Calculated properties

| Formula | Space group | measured | Functional | Remark | Heat of formation [eV/atom] |
|---|---|---|---|---|---|
| MgAu5Zn2 | I4/mmm | - | PET-MAD-S 1.6 (machine-learned potential) | - | -0.31 |
| O₈PtS₂ | C2/m | - | r2SCAN | doubtful: it includes the strain energy of another functional's geometry | -1.06 |
| Hf2Pt6C | Fm-3m | - | PBEsol | - | -0.46 |
| Au₂Ag₃NiIn₂ intermetallic | Amm2 | - | r2SCAN | - | -0.05 |
| TlHO | P-1 | TlHO (phase not stated): formation enthalpy = -238.9 kJ/mol (298 K) | PBEsol+D3 | doubtful: it includes the strain energy of another functional's geometry | -0.33 |
| Co₄RhNi intermetallic | P6̄m2 | - | r2SCAN+rVV10 | - | 0.02 |
| BiCu₂O₂Se₂Y | Cm | - | HSE06 | - | -1.46 |
| CGe₆Sn₃ | R3m | - | PBEsol | - | 0.41 |